DFT results

1. LaNiGa2(131) slab [Cmcm]: PET-MAD MLIP molecular adsorption energy of CH4 (MLIP-relaxed structures) -0.36 eV
2. RuW5N6(110) slab [I4/mmm]: PET-MAD MLIP molecular adsorption energy of CH4 (MLIP-relaxed structures) -0.33 eV
3. Sc5Hf3(0001) slab [P-6m2]: PET-MAD MLIP molecular adsorption energy of CH4 (MLIP-relaxed structures) -0.25 eV
4. La2NiP(010) slab [Cmcm]: PET-MAD MLIP molecular adsorption energy of CH4 (MLIP-relaxed structures) -0.11 eV
5. HfIn14Sb15(101) slab [I-4]: PET-MAD MLIP molecular adsorption energy of CH4 (MLIP-relaxed structures) -0.12 eV